{"compound": "WP2", "space_group": "Cmc21", "system": "Ca substituting for W, 1 in 12", "method": "HSE", "remark": "doubtful: it includes the strain energy of another functional's geometry", "substitution energy [eV]": 2.12}
{"compound": "trigonal In₂NP", "space_group": "P3m1", "system": "S_N (site 1 of 3), 1 in 9", "method": "r²SCAN", "remark": "doubtful", "substitution energy [eV]": -2.05}
{"compound": "orthorhombic Mg₃V₂O₈", "space_group": "Cmce", "system": "Na_Mg (site 2 of 2), 1 in 6", "method": "GGA-PBEsol", "substitution energy [eV]": 4.33}
{"compound": "orthorhombic ZrTe₅", "space_group": "Cmcm", "system": "Bi_Zr, 1 in 6", "method": "r2SCAN+rVV10", "remark": "doubtful", "substitution energy [eV]": 3.99}
{"compound": "trigonal Zr₄S₂Se₅Te", "space_group": "P3m1", "system": "O_S (site 1 of 2), 1 in 6", "method": "r²SCAN", "remark": "doubtful: it includes the strain energy of another functional's geometry", "substitution energy [eV]": -2.07}
{"compound": "ZrIr3B4", "space_group": "P63/m", "system": "O substituting for B (6-fold site), 1 in 16", "method": "SevenNet-l3i5 (machine-learned potential)", "substitution energy [eV]": 0.37}
{"compound": "rhombohedral TaS₂", "space_group": "R-3m", "system": "Nb_Ta, 1 in 8", "method": "rVV10", "substitution energy [eV]": -0.04}
{"compound": "tetragonal V₃Pd₂", "space_group": "I4/mmm", "system": "Ti_V (13-fold site), 1 in 15", "method": "r²SCAN", "substitution energy [eV]": -0.45}
{"compound": "L12 Pt3In", "space_group": "Pm-3m", "system": "Zn substituting for Pt, 1 in 24", "method": "r²SCAN", "substitution energy [eV]": -0.66}
{"compound": "M-GdTaO₄", "system": "P_O (3-fold site), 1 in 16", "method": "GGA-PBEsol", "substitution energy [eV]": 7.28}
{"compound": "CsCl-type PdIn", "system": "Y_Pd, 1 in 16", "method": "HSE", "substitution energy [eV]": 1.45}
{"compound": "BaP3", "space_group": "P21/c", "system": "Sr substituting for Ba, 1 in 8", "method": "r²SCAN", "substitution energy [eV]": 0.36}
{"compound": "InGaZnO4", "space_group": "R3m", "system": "Ge substituting for Zn, 1 in 4", "method": "AM05", "remark": "doubtful: it includes the strain energy of another functional's geometry", "substitution energy [eV]": 1.73}
{"compound": "triclinic Ta₂WSnS₈", "space_group": "P1", "system": "P_S (site 4 of 8), 1 in 16", "method": "MACE-MPA-0 (machine-learned potential)", "remark": "doubtful: it includes the strain energy of another functional's geometry", "substitution energy [eV]": 1.10}
{"compound": "orthorhombic Sr₂Rh₄InAs₃", "space_group": "C222", "system": "Au_Rh (site 2 of 3), 1 in 12", "method": "MACE-MPA-0 (machine-learned potential)", "substitution energy [eV]": 0.93}
{"compound": "wollastonite-type CaGeO₃", "system": "Fe_Ge (site 3 of 3), 1 in 6", "method": "r2SCAN+rVV10", "substitution energy [eV]": 2.09}
{"compound": "orthorhombic Ca₂NbNi₃As₄", "space_group": "C222", "system": "P_As (site 3 of 3), 1 in 12", "method": "PET-OMAD-S (machine-learned potential)", "substitution energy [eV]": -0.50}
{"compound": "rhombohedral Co₃CuS₈", "space_group": "R-3", "system": "Se_S (next to 3 Co and 1 S), 1 in 16", "method": "AM05", "remark": "doubtful: it includes the strain energy of another functional's geometry", "substitution energy [eV]": 0.07}
{"compound": "tetragonal Cu₂HgSnTe₄", "space_group": "I-42m", "system": "Bi_Sn, 1 in 4", "method": "GGA-PBEsol", "substitution energy [eV]": 0.76}
{"compound": "tetragonal ordered HgSe₀.₅Te₀.₅", "space_group": "P-4m2", "system": "Br_Se, 1 in 8", "method": "HSE", "remark": "doubtful: it includes the strain energy of another functional's geometry", "substitution energy [eV]": 0.01}
{"compound": "tetragonal HgAt₂", "space_group": "P4₂/nmc", "system": "Li_Hg, 1 in 8", "method": "optB88-vdW", "remark": "doubtful: it includes the strain energy of another functional's geometry", "substitution energy [eV]": -1.28}
{"compound": "cubic Fr₂NaAsBr₆", "space_group": "Fm-3m", "system": "P_As, 1 in 4", "method": "HSE", "remark": "doubtful: it includes the strain energy of another functional's geometry", "substitution energy [eV]": 1.01}
{"compound": "hexagonal Ti₄C₂GeSn", "space_group": "P-6m2", "system": "Zn_Sn, 1 in 4", "method": "r²SCAN", "substitution energy [eV]": -0.09}
{"compound": "hexagonal Zr₂AuC", "space_group": "P6₃/mmc", "system": "Si_C, 1 in 8", "method": "SOGGA", "remark": "doubtful: it includes the strain energy of another functional's geometry", "substitution energy [eV]": 1.92}